crystal, space group, theory, bulk modulus [GPa]
Ca3ScAg4, "P4/mmm, No. 123", DFT (r2SCAN), 48
Sr2Sc2Sb2S, I4/mmm, r2SCAN+rVV10, 54
Sr2IrPt3Si4, "P-4m2, No. 115", DFT (r2SCAN), 131
Ti3Ni2In3, "P-62m, No. 189", DFT (r2SCAN), 123
Y3MgRhIr2In2, "Amm2, No. 38", DFT (r2SCAN), 107
Ca5MgAu6, "Immm, No. 71", DFT (r2SCAN), 58
Cd2Zn2TeSe3, C2, r2SCAN+rVV10, 57
Lu2O2(O2), C2/m, DFT (r2SCAN), 174